Simulation summary

ordered H2Mg0.5Zn0.5O2 [C2/m] by r²SCAN (remark: doubtful) -> hole mass (harmonic mean over directions) 1.354 m_e
Al6Cu2Ru [P-3m1], copper-site manganese (Mn_Cu), 1 of 8 replaced by PET-OMat-S (machine-learned potential) -> substitution energy 0.85 eV
CO2 [P6222] by GGA-PBEsol (remark: doubtful) -> calculated band gap 6.26 eV
CdZnSe2 [P3m1] by Stillinger-Weber (force field) -> volume 25.1 Å³/atom
NiZnSn2 [P-3m1], (11-20) surface, 6.2 Å film by LDA -> work function 4.68 eV
CoPdSi2 [P21], (001) surface, 9.2 Å film by revPBE -> work function 4.55 eV
ordered W0.25Mo0.75 [R-3m], (0001) face, 3.7 Å thick film by GGA-PBE -> surface energy 3.10 J/m2
Sn2GeSi [R3m], neutral Ge-on-Sn antisite (next to 1 Ge and 3 Sn), 28-atom cell by GGA-PBE (remark: doubtful) -> density of states within about 0.4 eV of the Fermi level 0.183 states/eV per atom
Si2Ti, thin (001)-oriented layer, slab thickness of about 7 Å by GGA-PBEsol -> lattice constant a 3.522 Å, lattice constant b 13.37 Å, mean distance to the nearest neighbour 2.453 Å, height between the outermost atoms 5.526 Å
ordered CdS0.5Te0.5 [P3m1], neutral interstitial lithium (Li_i), (0001) biaxial strain ε = -0.75% (indexed on the ordered crystal's axes), 36 atoms per cell by GGA-PBEsol -> calculated gap between filled and empty levels 0.000 eV, calculated widest gap near the Fermi level 0.270 eV
La-123 (Ba2Cu3LaO7), neutral oxygen vacancy (V_O) (site 4 of 4), supercell of 26 atoms by GGA-PBE -> mean outward shift of the defect site's first shell of neighbours 0.117 Å, largest shift of a host atom 0.172 Å
ordered Hf0.375Zr0.125Ti0.5Si [Pm], neutral silicon vacancy (V_Si) (site 6 of 8), supercell of 32 atoms by r²SCAN -> density of states within about 0.4 eV of the Fermi level 0.436 states/eV per atom